Computed values

Compound; System; Theory; Wiberg bond order from Ti to the ligand's O on N; Ti-N(amine) bond order (Wiberg); Lowest Wiberg index between titanium and a hydroxo ligand; Maximum Ti–OH Wiberg bond index; Ti–O(water) Wiberg bond order
[Ti(NH2O)(OH)3(H2O)] (solvent: water); "roughly octahedral, singlet, ligand bound by 1 O on N and 1 amine N; ligand, in any protonation state: hydroxylamine"; ωB97M-V/SMD//B3LYP-D4 with no outer waters; 0.73; 0.39; 0.87; 0.97; 0.13